Within HSE06, the (110) BaSr2Zn surface (space group P4mm, tetragonal) (8.5 Å film) is found to have a theoretical energy band gap of 0.00 eV.

B substituting for Al (site 2 of 2) in Sc2InAl3N6 (space group P-3m1) (1 in 12) was studied in r2SCAN, where its lattice constant a equals 3.054 Å, its lattice parameter c equals 14.96 Å, its average distance from the impurity site to the 6 nearest atoms equals 2.005 Å and its volume change per atom equals 0.531 %.